Calculations on Te substituting for S (site 2 of 6) in Cd7S6Se in R3m (1 in 18) with AM05 (remark: doubtful: it includes the strain energy of another functional's geometry) yield a ΔE_sub of 0.8 eV. With LDA, we obtain for an Ag_Mg center (5-fold site) in Mg5Si3 in No. 140 (1 in every 40 substituted) (remark: doubtful: it includes the strain energy of another functional's geometry) a ΔE_sub of 0.3 eV. With HSE06, we obtain for a Pt_Cu center in Y2AuCuSi2 in No. 187 (1 in every 4 substituted) a ΔE_sub of -1.9 eV. With r2SCAN, we obtain for Bi substituting for Sn in RhSn2 in Fm-3m (1 in 16) (remark: doubtful) a ΔE_sub of 0.5 eV.